{"formula": "P-doped amorphous SiO2 (PSG) with eight Si atoms for every P atom (simulation cell Si32P4O74)", "case": "reaction P=O + NH3 → P(NH2)-OH of one molecule with one P=O bond, at one 1.46 Å bond picked as typical, with the attacked P bonded to O at 1.46, O at 1.55, O at 1.57 and O at 1.58 Å, and the double bond's O to 1 P, in the product", "xc": "r2SCAN+rVV10", "remark": "the glass is a bond-switching model", "net Bader charge of the phosphorus atom under attack [e]": 3.72, "Bader charge on the O atom of the double bond [e]": -1.43, "partial charge (Bader) on the molecule's N [e]": -1.56, "transferred-H Bader charge [e]": 0.65}